Calculations on Ba2Rh2Si3Ge3 [C2] (-2.25% uniaxial strain along [001]) with r2SCAN yield a lowest zone-center optical phonon frequency (negative if imaginary) of 78.75 1/cm.

With HSE06+BSE, we obtain for scheelite strontium tungstate (-1.5% strain applied along the [110] axis) an E_b^exc of the direct-exciton ground state of 1.780 eV, an energy of the first bright exciton of 4.612 eV and a RI at 589 nm (incl. excitons) of 1.951. In experiments on unstrained SrWO4 (scheelite, I41/a), the refractive index is 1.9157 (single crystal, at 435.8 nm, along c, minimum deviation prism).

Calculations on MgY2Rh [P4/mmm] with MACE-MPA-0 (machine-learned potential) (remark: without LO-TO splitting) yield a highest Γ-point phonon frequency of 195 1/cm.

With r2SCAN, we obtain for SrCaPt2Ga4 [Amm2] an EPC constant λ of 0.466 and an electron mean free path at room temperature of 6.382 nm.

With WC, we obtain for NaAlAsH [P63mc] (-2% strain applied along the [11-20] axis) an atomic volume of 18.4 A^3/atom.

With HSE06, we obtain for Au2HgSnTe4 [I-42m] a formation energy of -0.18 eV per atom.

With LDA, we obtain for Na2YAgI6 [R3] a hole eff. mass (directional harmonic avg.) of 0.837 m0.

With PBEsol, we obtain for K2TlPO4 [Imm2] a lowest zone-center optical phonon frequency (negative if imaginary) of 28.20 1/cm, a ⟨ε_∞⟩ of 3.245 and a long-wavelength index of refraction (isotropic average) of 1.802.

With PET-MAD-S 1.6 (machine-learned potential), we obtain for FrRbTiCl6 [F-43m] (remark: without LO-TO splitting) a highest Γ-point phonon frequency of 324 1/cm.

With PET-MAD-S 1.6 (machine-learned potential), we obtain for Ga4AlN2As3 [R3m] a C44 of 44.31 GPa, a ν_VRH of 0.289, a Vickers hardness (empirical model) of 6.670 GPa, an isotropic aggregate V_P of 5.364 km s⁻¹, a v_t (polycrystal) of 2.920 km s⁻¹ and a Θ_D (elastic) of 370.7 K.

Calculations on Ge3P2As [C2/m] with PET-OMAD-S (machine-learned potential) (remark: without LO-TO splitting) yield a highest Γ-point phonon frequency of 360 1/cm.

With r2SCAN, we obtain for VAu4 [C2/m] a net magnetic moment μ of 0.00 μB per atom. In the lab, VAu4 (phase not stated) shows a saturation moment per atom of 0.166 μB (4.2 K, at 44 kOe, ordered by annealing under compression).

Calculations on CsCl2 [I4/mmm] with PBEsol (remark: without LO-TO splitting) yield a highest Γ-point phonon frequency of 342 1/cm.

Calculations on Cu2SnO2 [C2/c] with r2SCAN yield an atomic volume of 13.8 A^3/atom.

With DD-r²SCANH, we obtain for Al2SSe2 [Cc] (+2% biaxial (010) strain at constant perpendicular cell length) a calculated minimum direct energy gap of 4.329 eV.

Calculations on K3HCl2 [P-3m1] (+0.75% strain applied along the [11-20] axis) with r2SCAN yield a lattice parameter along the a axis of 4.321 Å, a unit-cell parameter c of 10.60 Å, a crystallographic density D_x of 1.824 g/cm^3, an avg. NN distance r_NN of 3.027 Å, a shortest Cl–X distance (X in the first shell) of 3.117 Å and a longest Cl–neighbour distance in the first coordination sphere of 3.121 Å.

With r2SCAN, we obtain for Cd3Mg3S5Te [P3m1] a calculated bandgap energy of 0.66 eV.

Calculations on SrCaCu4Si4 [Cmmm] with PBEsol yield a crystallographic density D_x of 5.021 g/cm^3, an avg. NN distance r_NN of 2.535 Å, a length of lattice vector b of 9.800 Å, an average distance from Sr to its 16 nearest neighbors of 3.163 Å and an average distance from Ca to its 16 nearest neighbors of 3.154 Å.

With r2SCAN, we obtain for NbNi4Al5 [P4/mmm] a lattice parameter along the a axis of 2.863 Å, a unit-cell parameter c of 15.48 Å, a crystallographic density D_x of 6.054 g/cm^3 and an avg. NN distance r_NN of 2.513 Å.

With PET-MAD-S 1.6 (machine-learned potential), we obtain for HfSnO4 [Cmmm] (-2.25% biaxial strain in the (100) plane) an atomic volume of 11.9 A^3/atom.

Calculations on hexagonal cadmium selenide with PBEsol yield an average lattice thermal conductivity at room temperature of 7.621 W/m-K, a lattice thermal conductivity perpendicular to the c axis at room temperature of 7.312 W/m-K, a c-axis lattice thermal conductivity at room temperature of 8.239 W/m-K and a mean κ_lat of the monoisotopic crystal at room temperature of 7.824 W/m-K. In the lab, CdSe (P63mc) shows a thermal conductivity of 0.063 W/(cm K) (300 K), a thermal conductivity of 6.2 W/(m K) (hexagonal, point group 6mm, single crystal, in the basal plane, 293 K) and a thermal conductivity of 6.9 W/(m K) (hexagonal, point group 6mm, single crystal, along c, 293 K).

Calculations on La2FeAlO6 [I4/m] with HSE06 (remark: not the ground state) yield a lattice parameter along the a axis of 5.430 Å, a unit-cell parameter c of 7.759 Å, a crystallographic density D_x of 6.629 g/cm^3, an avg. NN distance r_NN of 2.026 Å, a shortest Fe–X distance (X in the first shell) of 1.987 Å and a longest Fe–neighbour distance in the first coordination sphere of 2.004 Å.

Calculations on Au2AgSn3In2 [P-4m2] with PBEsol yield a DOS near E_F (about ±0.2 eV) of 0.414 states/eV per atom.

With PBEsol, we obtain for Mo2IrRh [P4/mmm] (+1.6% biaxial strain in the (001) plane) a lowest zone-center optical phonon frequency (negative if imaginary) of 121.3 1/cm.

Calculations on cadmium aluminate [P-42m] with B3LYP yield an atomic volume of 13.4 A^3/atom.

Calculations on Zn9Li [P4/mmm] with PBEsol yield an atomic volume of 14.2 A^3/atom.

Calculations on CdHgZnS3 [Pmm2] with r2SCAN yield a lattice parameter along the a axis of 4.022 Å, a length of lattice vector b of 12.15 Å, a unit-cell parameter c of 5.759 Å, a crystallographic density D_x of 5.600 g/cm^3 and an avg. NN distance r_NN of 2.408 Å.

With HSE06, we obtain for TiW3 [P4/mmm] a formation energy of 0.01 eV per atom.

With PBEsol, we obtain for cubic BaZrO3 [Pm-3m] (+2% uniaxial strain along [001], other dimensions held) a static dielectric constant of 137.2. As measured, unstrained BaZrO3 (Pm-3m) has a static permittivity of 43 (ceramic, at 1 MHz).

With HSE06, we obtain for Cs2BiF6 [P-3m1] (remark: doubtful: the average over energy may be far from the value at the Fermi level itself, and can even change the other way) a DOS near E_F (about ±0.4 eV) of 0.300 states/eV per atom.

With HSE12s, we obtain for tetragonal scheelite lutetium niobate (biaxially strained by -0.5% in the (001) plane) a calculated minimum direct energy gap of 5.745 eV.

With HSE06, we obtain for MgLu3O [Pm-3m] (+3% biaxial strain in the (111) plane) a lowest zone-center optical phonon frequency (negative if imaginary) of 95.06 1/cm.